| formula | space group | functional | remark | result |
|---|---|---|---|---|
| AgAu2Y | No. 59 | r2SCAN | - | nearest neighbours (Ag–Au) 2.90 Å; nearest neighbours (Y–Au) 2.98 Å |
| Cd3La4Li | No. 139 | r2SCAN | - | permittivity at 633 nm (ε1) -5.6; permittivity at 633 nm (ε2) 15 |
| Ca2PtTe4O10Cl2 | P-1 | r2SCAN | - | volume 17 Å³ per atom |
| Ca3Au9Sn2 | Immm | r2SCAN | - | resistivity times mean free path along worst axis 24.3 ×10⁻¹⁶ Ω m² |
| RhAg8 | I4/mmm | r2SCAN | - | mean interband ε2 from 800 to 2500 nm 33 |
| La2S6ScY | No. 14 | r2SCAN | - | nearest neighbours (Sc–S) 2.55 Å; nearest neighbours (Y–S) 2.69 Å; nearest neighbours (La–S) 2.88 Å |
| AgCrFO3 | No. 12 | r2SCAN | - | nearest neighbours (Cr–O) 1.61 Å; nearest neighbours (Cr–F) 1.75 Å; nearest neighbours (Ag–O) 2.21 Å |
| Co7Nb | No. 225 | r2SCAN | - | field gradient Vzz (Nb) 0.00 ×10²¹ V/m² |
| CaSn | No. 63 | r2SCAN | - | electrons per atom (filled shells, Sn 5s) 1.6; band centre from the Fermi level (filled shells, Sn 5s) -7.61 eV; electrons per atom (filled shells, Sn 5p) 3.6; band centre from the Fermi level (filled shells, Sn 5p) -2.37 eV |
| CmIO5 | No. 15 | r2SCAN | - | nearest neighbours (I–O) 1.81 Å; nearest neighbours (Cm–O) 2.27 Å |
| Ca2AgIrO6 | P1 | r2SCAN | - | electrons per atom (filled shells, Ag 4d) 9.4; band centre from the valence band top (filled shells, Ag 4d) -3.23 eV; electrons per atom (filled shells, Ir 5d) 6.0; band centre from the valence band top (filled shells, Ir 5d) -5.17 eV; electrons per atom (filled shells, O 2p) 5.0; band centre from the valence band top (filled shells, O 2p) -3.04 eV |
| Au2PPd8 | No. 71 | r2SCAN | - | states at the Fermi level 0.39 per eV per atom |
| Ga2MnTi | No. 123 | r2SCAN | - | shear modulus 73.2 GPa; Young's modulus 178 GPa; Poisson ratio 0.22; density 6.75 g/cm³; hydrostatic bulk modulus 105 GPa; universal anisotropy index 0.32 |
| InIr4Sc3 | No. 166 | r2SCAN | metallic, and in good metals electrons carry most of the heat | bulk over shear modulus 1.99; longitudinal sound speed 4.93 km/s; transverse sound speed 2.70 km/s; mean sound speed 3.02 km/s; Debye temperature 352 K; minimum lattice thermal conductivity 0.89 W/(m K) |
| Cl3NaV | No. 15 | r2SCAN+U | - | magnetic moment 0.0 μB per atom |
| Y3Cu4Zn2 | Amm2 | r2SCAN | - | bulk modulus 86 GPa |
| MnMoNb4 | No. 123 | r2SCAN | - | resistivity times mean free path along worst axis 16.1 ×10⁻¹⁶ Ω m² |
| CuNi | No. 164 | r2SCAN | - | formation energy 0.0 eV per atom |
| Be13Y | No. 226 | r2SCAN | - | nearest neighbours (Be–Be) 2.14 Å; nearest neighbours (Y–Be) 3.00 Å |
| CsGdMnTe3 | No. 63 | HSE06 | - | calculated band gap 2.2 eV |
| C16H20Mo6N6O22Zn | P-1 | r2SCAN+rVV10 | - | elastic constant (C45) -7.4 GPa; elastic constant (C46) 7.7 GPa; elastic constant (C56) -5.1 GPa |
| NdIr2 | Fd-3m | r2SCAN | - | bulk modulus 200 GPa |
| Cr2TaW | No. 225 | r2SCAN | - | shear modulus 109 GPa; Young's modulus 288 GPa; Poisson ratio 0.32; density 13.8 g/cm³; hydrostatic bulk modulus 267 GPa; universal anisotropy index 0.52 |
| Li7NpO6 | No. 146 | r2SCAN | - | magnetisation 0.17 T |